With PBEsol ΔSCF on r2SCAN geometries, we obtain for the Hf_La–Y_La center in hexagonal lanthanum oxide (charge +1, on the O site with 4 La at 2.37 to 2.45 Å, atom: Hf with 6 O at 2.10 to 2.17 Å, part of the defect) (remark: such values missed their lab check, which had only other elements; the frozen core may make Hf's shifts 10 to 20% too large) a ΔEB(Hf 4f) relative to Hf_La (q = +1) of -0.03 eV.
Calculations on a Hf atom (bonded to 6 O at 1.94 to 2.45 Å and 1 S at 2.74 Å; bonded to the added S; 3.4 Å into the amorphous HfO2 from the interface) at an O vacancy with added S (charge +2; 2.6 Å into the amorphous HfO2 from the interface) in a stack of amorphous HfO2/amorphous In2O3 heterostructure with r2SCAN ΔSCF on HSE06 geometries (remark: atoms' shifts narrowly missed their lab check; one small model of the interface; includes a wider rearrangement of the stack; the frozen core made Hf's shifts 21% too large in test molecules) yield a Hf 4f core-level shift (CLS) referenced to the same atom in the defect-free cell of 0.01 eV.
With HSE06 ΔSCF, we obtain for a Hf atom (bonded to 5 O at 2.00 to 2.18 Å and 1 H at 2.04 Å; bonded to the added H; 4.0 Å into the amorphous HfO2 from the SiO2/HfO2 interface nearest the channel's lower face) at interstitial H (charge -1; 3.7 Å into the amorphous HfO2 from the SiO2/HfO2 interface nearest the channel's lower face) in a stack of HfO2/SiO2 on Si(110) (remark: atoms' shifts narrowly missed their lab check; one small model of the interface; includes a wider rearrangement of the stack; a final state kept from drawing electrons into an empty level; the frozen core made Hf's shifts 21% too large in test molecules) a Hf 4f XPS peak shift toward higher binding energy from the average position inside the amorphous HfO2 before the defect is introduced of -0.28 eV.
With r2SCAN ΔSCF, we obtain for La on Hf's site next to a vacancy of O in HfZrO4 in Pc (polar orthorhombic phase, Hf and Zr in alternate (001) planes, charge +1, on the O site with 2 Hf at 2.04 to 2.13 Å and 1 Zr at 2.17 Å, atom: Hf with 6 O at 1.99 to 2.23 Å, 2.4 Å from the defect) (remark: such values missed their lab check, which had only other elements; the frozen core may make Hf's shifts 10 to 20% too large) a Hf 4f core-level shift (CLS) referenced to the ideal bulk crystal of 0.15 eV, an initial-state contribution to the Hf 4f core-level shift relative to the perfect crystal of 0.13 eV and a final-state contribution to the Hf 4f core-level shift relative to the perfect crystal of 0.02 eV.
With r2SCAN ΔSCF on HSE06 geometries, we obtain for a Hf atom (bonded to 6 O at 1.99 to 2.24 Å; 2.1 Å from the defect's centre; 1.1 Å into the monoclinic HfO2 from the interface) at an O vacancy (charge +2; 0.6 Å into the amorphous SiO2 from the interface) in a stack of monoclinic-phase (001) HfO2 on top of a-SiO2 (remark: atoms' shifts narrowly missed their lab check; one small model of the interface; the frozen core made Hf's shifts 21% too large in test molecules) a Hf 4f core-level shift (CLS) referenced to the same atom in the defect-free cell of 0.92 eV.
Calculations on the Hf_Ga–H_i center in β-gallium oxide in #12 (charge 0, on the Ga site with 6 O at 1.94 to 2.07 Å, atom: Hf with 1 H at 2.04 Å and 6 O at 2.04 to 2.26 Å, part of the defect) with HSE06 ΔSCF on r2SCAN geometries (remark: such values missed their lab check, which had only other elements; the frozen core may make Hf's shifts 10 to 20% too large) yield a ΔEB(Hf 4f) relative to Hf_Ga (q = +1) of -0.72 eV.
With HSE06 ΔSCF on r2SCAN geometries, we obtain for the Al_Y–Hf_Y center in cubic yttrium oxide in #206 (charge -1, on the Y site with 6 O at 2.25 to 2.33 Å and the Y site with 6 O at 2.28 Å, atom: Hf with 6 O at 1.97 to 2.21 Å, part of the defect) (remark: such values missed their lab check, which had only other elements; the frozen core may make Hf's shifts 10 to 20% too large) a ΔEB(Hf 4f) relative to Hf_Y (q = +1) of -1.09 eV.
With PBEsol ΔSCF on HSE06 geometries, we obtain for a Hf atom (bonded to 7 O at 1.97 to 2.82 Å and 1 Cl at 3.03 Å; bonded to the added Cl; 2.0 Å into the amorphous HfO2 from the interface) at a Ge dangling bond (backed by three Ge) with added Cl (charge 0; 0.2 Å into the amorphous HfO2 from the interface) in a stack of (001)Ge/HfO2 structure (remark: atoms' shifts narrowly missed their lab check; one small model of the interface; includes a wider rearrangement of the stack; the frozen core made Hf's shifts 21% too large in test molecules) a Hf 4f core-level shift (CLS) referenced to the same atom in the defect-free cell of 0.10 eV, an initial-state contribution to the Hf 4f core-level shift relative to the same atom without the defect of 0.13 eV and a Hf 4f ΔBE, final-state part (with defect minus without, same atom) of -0.03 eV.
Calculations on a Hf atom (bonded to 7 O at 2.01 to 2.30 Å; 3.1 Å from the defect's centre; 3.1 Å into the monoclinic HfO2(010) from the electrode's outer plane) at interstitial H (2.1 Å into the monoclinic HfO2(010) from the electrode's outer plane) in a stack of monoclinic HfO2(010) between TiN(001) electrodes with 7.5 more O per nm² with PBEsol ΔSCF on r2SCAN geometries (remark: atoms' shifts narrowly missed their lab check; one small model of the interface; the shift's zero is unsure by a few tenths of an eV; the frozen core made Hf's shifts 21% too large in test molecules) yield a Hf 4f CLS vs. the average BE 3–5.5 Å from the metal in defect-free m-HfO2(010) of -0.03 eV, a Hf 4f core-level shift in the initial-state approximation, referenced to the average over sites 3–5.5 Å from the metal in defect-free m-HfO2(010) of -0.01 eV and a Hf 4f ΔBE, final-state part (ref. mean line 3–5.5 Å from the metal in defect-free m-HfO2(010)) of -0.02 eV.
Calculations on the Ca_Hf–F_O center in monoclinic hafnium oxide (charge -1, on the O site with 3 Hf at 2.04 to 2.14 Å, atom: Hf with 6 O at 2.03 to 2.22 Å and 1 F at 2.09 Å, 2.1 Å from the defect) with PBEsol ΔSCF on r2SCAN geometries (remark: such values missed their lab check, which had only other elements; the frozen core may make Hf's shifts 10 to 20% too large) yield a Hf 4f core-level shift (CLS) referenced to the ideal bulk crystal of 0.10 eV.
With r2SCAN ΔSCF on HSE06 geometries, we obtain for a Hf atom (bonded to 6 O at 2.05 to 2.27 Å and 1 F at 2.12 Å; bonded to the added F; 1.5 Å into the amorphous HfO2 from the interface) at an O vacancy with added F (charge +1; 0.1 Å into the amorphous Al2O3 from the interface) in a stack of amorphous HfO2/amorphous Al2O3 heterostructure (remark: atoms' shifts narrowly missed their lab check; one small model of the interface; includes a wider rearrangement of the stack; atoms move off their sites; the frozen core made Hf's shifts 21% too large in test molecules) a Hf 4f XPS peak shift toward higher binding energy from the average position inside the amorphous HfO2 before the defect is introduced of 0.53 eV.
With r2SCAN ΔSCF on HSE06 geometries, we obtain for a Hf atom (bonded to 6 O at 1.98 to 2.35 Å; 3.7 Å into the amorphous HfO2 from the SiO2/HfO2 interface nearest the channel's lower face) in a stack of HfO2/SiO2 gate stack on Si0.75Ge0.25(001) biaxially strained to Si (remark: atoms' shifts narrowly missed their lab check; one small model of the interface; the alloy is an ordered stand-in; a final state kept from drawing electrons into an empty level; the frozen core made Hf's shifts 21% too large in test molecules) a Hf 4f XPS peak shift towards higher binding energy from the average position inside the amorphous HfO2 of -0.23 eV.
Calculations on a Hf atom (bonded to 7 O at 2.02 to 2.50 Å and 1 Cl at 2.52 Å; bonded to the added Cl; 0.7 Å into the orthorhombic Hf0.5Zr0.5O2 from the interface) at an O vacancy with added Cl (charge +1; 0.6 Å into the orthorhombic Hf0.5Zr0.5O2 from the interface) in a stack of orthorhombic Hf0.5Zr0.5O2(100)/amorphous SiO2 stack with PBEsol ΔSCF on HSE06 geometries (remark: atoms' shifts narrowly missed their lab check; one small model of the interface; the alloy is an ordered stand-in; the frozen core made Hf's shifts 21% too large in test molecules) yield a Hf 4f core-level shift (CLS) referenced to the same atom in the defect-free cell of 0.55 eV, an initial-state contribution to the Hf 4f core-level shift relative to the same atom without the defect of 0.67 eV and a Hf 4f ΔBE, final-state part (with defect minus without, same atom) of -0.12 eV.
Calculations on a Hf atom (bonded to 6 O at 2.02 to 2.32 Å and 2 F at 2.14 to 2.50 Å; bonded to the added F; 0.2 Å into the amorphous HfO2 from the interface) at an O vacancy with added 2 F (charge 0; 0.2 Å into the amorphous HfO2 from the interface) in a stack of amorphous HfO2/amorphous InGa3Zn2O8 heterostructure with PBEsol ΔSCF on HSE06 geometries (remark: atoms' shifts narrowly missed their lab check; one small model of the interface; includes a wider rearrangement of the stack; a lower structure may be missing; the frozen core made Hf's shifts 21% too large in test molecules) yield a Hf 4f XPS peak shift toward higher binding energy from the average position inside the amorphous HfO2 before the defect is introduced of -0.04 eV, an initial-state Hf 4f CLS vs. the mean line of the defect-free a-HfO2 interior of -0.09 eV and a Hf 4f binding energy shift arising from final-state effects, relative to the average line inside the amorphous HfO2 in the absence of the defect of 0.05 eV.
With r2SCAN ΔSCF, we obtain for a Hf atom (bonded to 5 O at 1.99 to 2.41 Å and 1 Mo at 3.44 Å; 2.0 Å from the defect's centre; 2.6 Å into the monoclinic HfO2(010) from the electrode's outer plane) at an O vacancy (1.7 Å into the monoclinic HfO2(010) from the electrode's outer plane) in a stack of Mo(110)/m-HfO2(010)/Mo(110) (+5.6 O/nm²) (remark: atoms' shifts narrowly missed their lab check; one small model of the interface; without the defect, a final state screened by an electron from the metal, up to 1 eV under the poorly screened one; a final state screened by an electron from the metal, up to 1 eV under the poorly screened one; the frozen core made Hf's shifts 21% too large in test molecules) a Hf 4f core-level shift (CLS) referenced to the same atom in the defect-free cell of -0.15 eV.
With HSE06 ΔSCF, we obtain for a Hf atom (bonded to 8 O at 2.08 to 2.46 Å; 2.1 Å into the amorphous HfO2 from the SiO2/HfO2 interface nearest the channel's upper face) in a stack of HfO2/SiO2 gate stack on Si0.5Ge0.5(001) biaxially strained to Si (remark: atoms' shifts narrowly missed their lab check; one small model of the interface; the alloy is an ordered stand-in; a final state kept from drawing electrons into an empty level; the frozen core made Hf's shifts 21% too large in test molecules) a Hf 4f XPS peak shift towards higher binding energy from the average position inside the amorphous HfO2 of 0.35 eV.
With HSE06 ΔSCF on HSE06+D3(BJ) geometries, we obtain for a Hf atom (bonded to 5 O at 1.94 to 2.55 Å and 1 S at 2.92 Å; 2.0 Å from the defect's centre; 1.4 Å into the amorphous HfO2 from the interface) at an O dangling bond (backed by two Hf) (charge -1; 1.2 Å into the amorphous HfO2 from the interface) in a stack of a-HfO2/ML-MoS2 (remark: atoms' shifts narrowly missed their lab check; one small model of the interface; the frozen core made Hf's shifts 21% too large in test molecules) a Hf 4f XPS peak shift toward higher binding energy from the average position inside the amorphous HfO2 before the defect is introduced of -0.87 eV.
Calculations on a Hf atom (bonded to 6 O at 2.02 to 2.35 Å and 1 F at 2.17 Å; bonded to the added F; 2.9 Å into the amorphous HfO2 from the interface) at an O vacancy with added F (charge +1; 1.8 Å into the amorphous HfO2 from the interface) in a stack of amorphous HfO2/amorphous InGaZn4O7 heterostructure with r2SCAN ΔSCF on HSE06 geometries (remark: atoms' shifts narrowly missed their lab check; one small model of the interface; the frozen core made Hf's shifts 21% too large in test molecules) yield a Hf 4f core-level shift (CLS) referenced to the same atom in the defect-free cell of 0.45 eV.
Calculations on Hf on Al's site next to Si on Al's site in wurtzite AlN in P63mc (charge 0, atom: Hf with 4 N at 2.02 to 2.17 Å, part of the defect) with PBEsol ΔSCF on r2SCAN geometries (remark: such values missed their lab check, which had only other elements; the frozen core may make Hf's shifts 10 to 20% too large) yield a ΔEB(Hf 4f) relative to Hf_Al (q = +1) of -1.26 eV.
With HSE06 ΔSCF on r2SCAN geometries, we obtain for the Hf_Al–Vac_O center in rhombohedral lanthanum aluminate in #167 (charge +1, atom: Hf with 5 O at 2.01 to 2.03 Å, part of the defect) (remark: such values missed their lab check, which had only other elements; the frozen core may make Hf's shifts 10 to 20% too large) a ΔEB(Hf 4f) relative to Hf_Al (q = +1) of -0.14 eV.
Calculations on a Hf atom (bonded to 1 H at 1.86 Å and 6 O at 2.00 to 2.52 Å; bonded to the added H; 0.9 Å into the amorphous SiO2 from the SiO2/Hf0.5Zr0.5O2 interface nearest the channel's lower face) at interstitial H (charge -1; 1.8 Å into the amorphous SiO2 from the SiO2/Hf0.5Zr0.5O2 interface nearest the channel's lower face) in a stack of Hf0.5Zr0.5O2/SiO2 on Si(001) with PBEsol ΔSCF on HSE06 geometries (remark: atoms' shifts narrowly missed their lab check; one small model of the interface; a final state kept from drawing electrons into an empty level; the frozen core made Hf's shifts 21% too large in test molecules; includes this model's interface dipole) yield a Hf 4f XPS peak shift toward higher binding energy from the average position inside the amorphous Hf0.5Zr0.5O2 before the defect is introduced of -0.46 eV, an initial-state Hf 4f CLS vs. the mean line of the defect-free a-Hf0.5Zr0.5O2 interior of -0.65 eV and a Hf 4f binding energy shift arising from final-state effects, relative to the average line inside the amorphous Hf0.5Zr0.5O2 in the absence of the defect of 0.19 eV.
Calculations on Hf on Zr's site next to Sc on Zr's site in monoclinic ZrO2 in P21/c (charge -1, atom: Hf with 7 O at 2.06 to 2.26 Å, part of the defect) with r2SCAN ΔSCF (remark: such values missed their lab check, which had only other elements; the frozen core may make Hf's shifts 10 to 20% too large) yield a ΔEB(Hf 4f) relative to Hf_Zr (q = 0) of -0.19 eV, a Hf 4f initial-state CLS vs. Hf_Zr (q = 0) of -0.18 eV and a core-hole screening contribution to the Hf 4f binding-energy shift with respect to substitutional Hf_Zr with charge 0 of -0.01 eV.